First-principles data

Task: estimate the DFT (LDA) result for a (010)-oriented Ni$_{2}$CoMoSi$_{5}$ surface in Imm2 (3.8 Å thick layer) (remark: doubtful: it includes the strain energy of another functional's geometry).
Answer: specific surface energy 2.07 J m-2

Task: estimate the HSE03 result for a (010)-oriented InCuSTe surface in Cc (12.4 Å thick layer) (remark: doubtful: it includes the strain energy of another functional's geometry).
Answer: specific surface energy 0.34 J m-2

Q: What does hybrid DFT (HSE06) give for a (100)-oriented SnIn$_{2}$Au$_{6}$ surface in C2/m (6.5 Å thick layer) (remark: doubtful: it includes the strain energy of another functional's geometry)?
A: The specific surface energy is 0.75 J m-2.

Task: estimate the r2SCAN+D3(BJ) result for the (100) surface of In5P3Sb2 in C2 (9.7 Å film) (remark: doubtful: it includes the strain energy of another functional's geometry).
Answer: specific surface energy 0.89 J m-2

Q: What does DFT (PBEsol) give for a (11$\bar{2}$0)-oriented WNbHfC$_{3}$ surface in P3m1 (4.7 Å thick layer)?
A: The specific surface energy is 3.40 J m-2.

Task: estimate the BLYP result for the (11-20) surface of MgCN2 in R-3m (8.2 Å film) (remark: doubtful: it includes the strain energy of another functional's geometry).
Answer: specific surface energy 0.54 J m-2

Task: estimate the hybrid DFT (HSE06) result for a (010)-oriented In$_{3}$AsSb$_{2}$ surface in C2/m (8.9 Å thick layer) (remark: doubtful: it includes the strain energy of another functional's geometry).
Answer: specific surface energy 0.34 J m-2

Q: What does DFT (PBEsol) give for the (100) surface of KAg2SbSe4 in I-42m (7.0 Å film) (remark: doubtful: the cells may differ in a second way, such as a distortion that only some of them made, so their differences needn't come from the stated change)?
A: The specific surface energy is 0.14 J m-2.

Q: What does DFT (r2SCAN) give for a (110)-oriented Al$_{5}$Co$_{4}$Ir surface in P4/mmm (4.1 Å thick layer)?
A: The specific surface energy is 2.50 J m-2.

Q: What does PET-MAD-S 1.6 (machine-learned potential) give for a (001)-oriented TiCaF$_{6}$ surface in Fm$\bar{3}$m (8.2 Å thick layer)?
A: The specific surface energy is 0.33 J m-2.

Task: estimate the DFT (r2SCAN) result for a (100)-oriented Y$_{3}$Ge$_{2}$ surface in P4/mbm (11.3 Å thick layer).
Answer: specific surface energy 1.33 J m-2

Q: What does r2SCAN+D4 give for a (100)-oriented Cs$_{2}$TeCl$_{4}$Br$_{2}$ surface in I4/mmm (3.8 Å thick layer)?
A: The specific surface energy is 0.16 J m-2.